Simulation summary

Formula	Space group	Case	Method	Frequency below which heat is carried in 100 nm grains (50%) [cm-1]	Frequency below which heat is carried in 100 nm grains (90%) [cm-1]
monoclinic Ba₆PdS₅	C2/m	at T = 300 K	r²SCAN+rVV10	47	100